Simulation summary

r²SCAN predicts that hydrogen interstitial near the heterointerface of an amorphous Al2O3 film on amorphous In3GaZn2O8 (5.8 Å into the amorphous Al2O3 from interface 1, bonded to 1 O at charge +1, bonded to 2 Al at charge -1) (remark: one site in one model; shallow levels aren't counted; its depth differs with its charge) has a most stable charge state over the full EF range of the a-In3GaZn2O8 bandgap of 1 e.
r²SCAN gives V_O with added H near the a-HfO2/a-In3GaZn2O8 interface (0.1 Å into the amorphous HfO2 from interface 1) (remark: one site in one model; shallow levels aren't counted; the passivant doesn't stay bonded at the defect; includes a wider rearrangement of the stack) a most stable charge state over the full EF range of the a-In3GaZn2O8 bandgap of 3 e.